Crystal & System & Functional & Remark & Energy relative to the monoclinic film [meV per formula unit] \\
\hline
t-phase ZrO₂ (P42/nmc) with 6.25% La (cation-site basis) and 1.56% compensating O vacancies (O-site basis) & in-plane lattice fixed to the polar phase's (111) plane at +3% biaxial strain, most stable orientation of this phase, one Zr₃₀La₂O₆₃ special quasirandom structure & DFT (r2SCAN) & the same calculation in r2SCAN+rVV10 missed its lab check; the tetragonal cell is distorted, and is tetragonal only on average & 14.7 \\